{"formula": "magnesium zinc telluride MgZn6Te7", "sg": "R3m, no. 160", "xc": "MS0", "directionally averaged hole effective mass (harmonic mean) [m0]": 0.259}
{"formula": "scandium cobalt iridium boride Sc2Co3Ir3B4", "sg": "P6/mmm, no. 191", "case": "+1.12% shear deformation between [1-100] and [0001]", "xc": "r2SCAN", "computed E_gap [eV]": 0.00}
{"formula": "SrAgTeI", "sg": "P4/nmm, no. 129", "xc": "PBEsol+D3(BJ)", "formation energy per atom [eV atom⁻¹]": -1.12}
{"formula": "Co-Ni-Al compound Co2NiAl5", "sg": "I4mm, no. 107", "xc": "PBEsol", "volume [Å³/atom]": 12.4}
{"formula": "Mo-Co-Al compound Mo2Co3Al", "sg": "P4/mmm, no. 123", "xc": "vdW-DF3-opt2", "remark": "doubtful: it includes the strain energy of another functional's geometry", "ΔE (vs. Cmmm phase) [meV/atom]": -81.90}
{"formula": "TiSiGe", "sg": "Amm2, no. 38", "case": "-1.5% biaxial strain parallel to (010)", "xc": "HISS", "computed E_gap [eV]": 0.00}
{"formula": "Sn3SSe3Te2", "sg": "P3m1, no. 156", "case": "P3m1-type order, 12% pairs of dissimilar atoms", "xc": "rev-vdW-DF2", "electronic density of states near the Fermi level (within about 0.4 eV) [states/eV per atom]": 0.365, "energy relative to the P3m1 ordering with 25% unlike pairs [meV/atom]": 0.070}
{"formula": "Sr2CaSn3O9", "sg": "Pm", "xc": "MACE-MPA-0 (machine-learned potential)", "volume [Å³/atom]": 13.4}
{"formula": "rock-salt InP", "sg": "Fm-3m", "xc": "r2SCAN", "elastic stiffness coefficient c44 [GPa]": 33.07, "Poisson's ratio (Voigt–Reuss–Hill average)": 0.288, "polycrystalline P-wave velocity [km/s]": 4.922, "polycrystalline transverse sound velocity [km/s]": 2.684, "θD from the mean sound velocity [K]": 324.4, "lab value": "InP (F-43m): Poisson's ratio = 0.36, longitudinal speed of sound = 4.99 km/s, transverse speed of sound = 3.08 km/s; InP (zincblende, F-43m): Debye temperature = 321 K (0 K)"}
{"formula": "Au-In-Bi compound AuIn2Bi", "sg": "R3m, no. 160", "xc": "r2SCAN", "ρ_calc [g/cm3]": 9.850, "mean nearest-neighbour distance [Å]": 2.903, "a-axis lattice constant [Å]": 4.345, "c [Å]": 19.66, "average distance from the Au site to its 7 nearest neighbors [Å]": 2.886}
{"formula": "yttrium scandium aluminum nitride YScAl2N4", "sg": "I-4m2, no. 119", "xc": "MACE-MPA-0 (machine-learned potential)", "formation energy per atom [eV atom⁻¹]": -1.32}
{"formula": "Fe-Co-Ni compound Fe3Co4Ni3", "sg": "P3m1, no. 156", "xc": "MACE-MPA-0 (machine-learned potential)", "elastic stiffness coefficient c44 [GPa]": 48.27, "Poisson's ratio (Voigt–Reuss–Hill average)": 0.330, "polycrystalline P-wave velocity [km/s]": 5.377, "polycrystalline transverse sound velocity [km/s]": 2.710, "θD from the mean sound velocity [K]": 403.2}